At the r2SCAN-D4//ωB97X-D3(BJ) level, the formation of CH3Si(CH3)2SiCl2CH3 from Si(CH3)4 and SiCl2 via gas-phase insertion shows an enthalpy change of the reaction at 298 K of -167.9 kJ/mol. At the DFT (PBEsol) level, a P adatom on Ir(100) (remark: the same calculation in r2SCAN+rVV10 missed its lab check on barriers) shows an E_d (hopping, easiest direction) of 1.308 eV.